Computed values

According to r²SCAN, the (0001) surface of Sc4N3 (R-3m) has a surface energy of 1.69 J/m2.
At the r²SCAN level, intermetallic ThPtIn (P$\bar{6}$2m) shows a cell volume per atom of 23.3 A^3/atom.
According to r²SCAN, the (011) surface of YNi3Zn9 (C2/m) (no spin) has a surface energy of 1.42 J/m2.
According to r2SCAN+rVV10, Li$_4$RhH$_5$ (lithium rhodium hydride) (I4/m) has a ΔE$_f$ of -0.45 eV/atom.